{"compound": "LiIr3", "space_group": "Imm2", "method": "RPBE + Boltzmann transport", "remark": "the same calculation in r2SCAN missed its lab check", "phonon-limited resistivity at 373 K (along a) [μΩ cm]": 13.4, "phonon-limited resistivity at 373 K (along b) [μΩ cm]": 34.1, "phonon-limited resistivity at 373 K (along c) [μΩ cm]": 24.7, "phonon-limited resistivity at 373 K (averaged over directions) [μΩ cm]": 20.8}
{"compound": "gas-phase reaction Al(N(CH3)2)2(Me-amd) → Al(N(CH3)2)2 + Me-amd", "system": "Me-amd: N,N'-dimethylacetamidinate", "method": "a collision-limit estimate on CCSD(T)//PBE0-D3(BJ) with Lindemann falloff", "remark": "not checked against measurements; the program warned about an electronic state", "log10 of an upper bound on the rate constant in s⁻¹ (300 °C, in 100 Pa of N2)": -24.0}